BaPtGe3 (space group I4mm), r2SCAN structure by r2SCAN with spin–orbit coupling → (ρ₀λ)_a, constant mean free path 17.6 ×10⁻¹⁶ Ω m², (ρ₀λ)_c, constant mean free path 22.1 ×10⁻¹⁶ Ω m², resistivity times electron mean free path (same λ for all states, from the directional mean of the conductivity) 18.9 ×10⁻¹⁶ Ω m²
pyrite-type silicon diphosphide, crystal structure from r2SCAN by PBEsol → ρ₀λ product (constant mean free path approximation) 29.4 ×10⁻¹⁶ Ω m²